DFT results

| crystal | space group | functional | saturation magnetization [T] | lowest energy among non-FM spin configurations, referenced to FM [meV per magnetic atom] |
|---|---|---|---|---|
| monoclinic La2CoFeO6 | C2/m | r²SCAN+U | 0.50 | 31 |